orthorhombic LaRh₃Sb in Imma by r2SCAN -> unscreened Drude plasma frequency ħω_p 3.56 eV, lowest unscreened intraband plasma energy over electric-field directions 3.28 eV, ħω of the lowest plasmon 11.78 eV, −Re(ε)/Im(ε) at a wavelength of 633 nm 0.17, solar absorptance α_s (opaque) 40 %, T_vis of a 10 nm film 23 %
triclinic C₁₈H₂₀Au₂N₈ in P1̄ by r2SCAN+rVV10 -> average electron effective mass 4.10 m_0